DFT results

Cu4AuRh (#216) | r2SCAN | lattice constant a 6.743 Å | density 12.00 g/cm³ | mean distance to the nearest neighbour 2.517 Å
Pd5TlAs (#123) | r2SCAN | volume 17 Å³ per atom